Computed values

formula; space group; case; theory; remark; result
Ti2SiN; R-3m; +1.5% biaxial strain in the (11-20) plane; r2SCAN; -; "c 19.83 angstrom; volumetric mass density 4.483 g/cc; mean nearest-neighbor separation 2.244 angstrom; smallest first-neighbour distance of silicon 2.731 angstrom; d_max from Si to its first coordination shell 3.008 angstrom; ε⊥ (normal to the (11-20) plane) -1.343 %"
intermetallic ZnAg3; Cmmm, no. 65; -; PBE; without LO-TO splitting; highest optical phonon frequency at Γ 181 1/cm
LaTiBiO6 (lanthanum titanium bismuth oxide); P312, no. 149; -; PBE; -; K0 120 GPa
indium monoantimonide; P4/nmm, no. 129; -; r2SCAN+D4; doubtful: it relaxed to a cell whose proportions differ from the given one's by over 8%; "electronic DOS in a window of about ±0.2 eV centered on the Fermi energy 0.246 states/eV per atom; mean carrier speed at the Fermi energy 5.390 10⁵ m/s"